Within LDA, CuCl2 [P4/mmm] (remark: doubtful) is found to have an electronic density of states near the Fermi level (within about 0.2 eV) of 0.541 states/eV per atom.
Within GGA-PBE, LuScMn2O6 [P-3m1] is found to have an electronic density of states near the Fermi level (within about 0.2 eV) of 0.119 states/eV per atom, a spin polarization P close to the Fermi level of 37.99 % and a maximum atom-resolved spin moment of 3.880 μ_B.
PtSi [P213] was studied in rSCAN, where its electronic density of states near the Fermi level (within about 0.2 eV) equals 0.209 states/eV per atom.
Experiment gives Ni2MnGa (Fm-3m) an ordered moment of 2.27 μB (for Mn, 230 K, Mn on Mn site). austenitic Ni2MnGa was studied in GGA-PBE, where its electronic density of states near the Fermi level (within about 0.2 eV) equals 0.686 states/eV per atom, its ⟨vF⟩ equals 4.222 10⁵ m/s, its spin polarization P close to the Fermi level equals -32.74 % and its maximum atom-resolved spin moment equals 3.399 μ_B.
Within GGA-PBE, Pt3CoSiGe3 [Pm] is found to have an electronic density of states near the Fermi level (within about 0.2 eV) of 0.313 states/eV per atom.
ordered Co2Hf0.5Zr0.5Si2 [Cmmm] was studied in r²SCAN, where its electronic density of states near the Fermi level (within about 0.2 eV) equals 0.446 states/eV per atom.
Within r2SCAN+D3(BJ), AlZn [P-6m2] is found to have an electronic density of states near the Fermi level (within about 0.2 eV) of 0.319 states/eV per atom.
Within GGA-PBEsol, ordered Hf0.4Zr0.2Ti0.4N [Imm2] is found to have an electronic density of states near the Fermi level (within about 0.2 eV) of 0.384 states/eV per atom.
Within TPSS, Zr4CN3 [Cmmm] (+1.5% biaxial strain in the (001) plane) is found to have an electronic density of states near the Fermi level (within about 0.2 eV) of 0.284 states/eV per atom.
Within optB88-vdW, rhodplumsite (Rh3Pb2S2) is found to have an electronic density of states near the Fermi level (within about 0.2 eV) of 0.532 states/eV per atom.
Within LDA, IrNiSi [F-43m] (on the lattice of CoNiSi) is found to have an electronic density of states near the Fermi level (within about 0.2 eV) of 0.588 states/eV per atom, a ⟨vF⟩ of 4.516 10⁵ m/s and a maximum atom-resolved spin moment of 0.000 μ_B.
Within GGA-PBEsol, NaCl-type LaSb (+0.5% biaxial strain in the (001) plane) (remark: doubtful) is found to have an electronic density of states near the Fermi level (within about 0.2 eV) of 0.170 states/eV per atom.
Within GGA-PBEsol, Sn2Ge5Pb [P3m1] is found to have an electronic density of states near the Fermi level (within about 0.2 eV) of 0.115 states/eV per atom.
MoAl [Cmmm] was studied in r²SCAN, where its electronic density of states near the Fermi level (within about 0.2 eV) equals 0.514 states/eV per atom and its ⟨vF⟩ equals 6.572 10⁵ m/s.
Within rev-vdW-DF2, Ge2V2Te5 [P-3m1] (remark: doubtful) is found to have an electronic density of states near the Fermi level (within about 0.2 eV) of 0.832 states/eV per atom.
Within GGA-PBEsol, CoCuAl5 [Cm] (+1% biaxial strain in the (010) plane, other dimensions held) is found to have an electronic density of states near the Fermi level (within about 0.2 eV) of 0.451 states/eV per atom, an energy difference ΔE with respect to the unstrained lattice of 1.649 meV/atom and a mean in-plane normal stress in the tension-positive convention of 2.148 GPa.
Within LDA, alpha-NiS is found to have an electronic density of states near the Fermi level (within about 0.2 eV) of 0.604 states/eV per atom.
ordered Ba0.5Ca0.5Pd2Sb2 [I4/mmm] was studied in GGA-PBEsol, where its electronic density of states near the Fermi level (within about 0.2 eV) equals 0.378 states/eV per atom.
Within LAK, Cr2Fe2C [P4/mmm] (-2% uniaxial strain along [001]) (remark: doubtful: the average over energy may be far from the value at the Fermi level itself, and can even change the other way) is found to have an electronic density of states near the Fermi level (within about 0.2 eV) of 0.776 states/eV per atom.
Within GGA-PBE, Pt2GeSi [Pmc21] (+1.5% biaxial strain in the (001) plane, other dimensions held) is found to have an electronic density of states near the Fermi level (within about 0.2 eV) of 0.264 states/eV per atom, an energy difference ΔE with respect to the unstrained lattice of 7.045 meV/atom and a mean in-plane normal stress in the tension-positive convention of 4.679 GPa.
IrNiSi2 [Pmn21] (+0.75% shear strain between [100] and [001]) was studied in r²SCAN, where its electronic density of states near the Fermi level (within about 0.2 eV) equals 0.156 states/eV per atom, its energy difference ΔE with respect to the unstrained lattice equals 0.288 meV/atom and its shear stress equals 0.926 GPa.
SnCdS2 [P4mm] (at 1.5 GPa) was studied in LDA (remark: doubtful), where its electronic density of states near the Fermi level (within about 0.2 eV) equals 0.228 states/eV per atom.
Within LDA, BaFeO3 [P63/mmc] is found to have an electronic density of states near the Fermi level (within about 0.2 eV) of 0.308 states/eV per atom, a spin polarization P close to the Fermi level of -99.30 % and a maximum atom-resolved spin moment of 1.671 μ_B.
GaB3PSb2As [Pm] was studied in r²SCAN, where its electronic density of states near the Fermi level (within about 0.2 eV) equals 0.092 states/eV per atom.
Within revPBE, HfMo2 [Fd-3m] (+1% uniaxial strain along [110]) is found to have an electronic density of states near the Fermi level (within about 0.2 eV) of 0.529 states/eV per atom.
Within GGA-PBE, GaAl2 [Immm] is found to have an electronic density of states near the Fermi level (within about 0.2 eV) of 0.398 states/eV per atom and a ⟨vF⟩ of 13.35 10⁵ m/s.
InSn [Pm-3m] was studied in SCAN, where its electronic density of states near the Fermi level (within about 0.2 eV) equals 0.487 states/eV per atom and its ⟨vF⟩ equals 13.82 10⁵ m/s.
Hg2PI [R3m] was studied in PBE+D3(BJ) (remark: doubtful), where its electronic density of states near the Fermi level (within about 0.2 eV) equals 0.059 states/eV per atom.
Within r²SCAN, Y2SbTe2S [P-3m1] is found to have an electronic density of states near the Fermi level (within about 0.2 eV) of 0.538 states/eV per atom.
Within GGA-PBEsol, VGeSn [Fdd2] (remark: doubtful) is found to have an electronic density of states near the Fermi level (within about 0.2 eV) of 0.593 states/eV per atom.
Within r2SCAN+rVV10, CuIn [R-3m] (on the lattice of AuIn) (remark: doubtful: it relaxed to a cell whose proportions differ from the given one's by over 8%) is found to have an electronic density of states near the Fermi level (within about 0.2 eV) of 0.410 states/eV per atom and a ⟨vF⟩ of 12.59 10⁵ m/s.
Within GGA-PBEsol, ordered W0.5Mo0.5N [P-3m1] (-2% biaxial strain in the (0001) plane) is found to have an electronic density of states near the Fermi level (within about 0.2 eV) of 0.434 states/eV per atom, a ⟨vF⟩ of 7.526 10⁵ m/s, an energy difference ΔE with respect to the unstrained lattice of 18.93 meV/atom and a mean in-plane normal stress in the tension-positive convention of -15.94 GPa.